Simulation summary

With r2SCAN, we obtain for a Zn atom (bonded to 4 O; 3.85 Å from the defect) at interstitial H (charge +1; as a hydroxyl; nearest metals Zn at 2.4 Å, Zn at 2.5 Å, In at 2.7 Å, Ga at 2.7 Å and Zn at 2.8 Å) in a-InGaZnO$_{4}$ (cooling rate 3 K/ps) (remark: such values missed their lab check; a learned potential made the glass; includes a lasting rearrangement of the glass) a ⁶⁷Zn quadrupole coupling C_Q (eQV_zz/h) of 14.1 MHz and an electric field gradient asymmetry parameter of 0.56.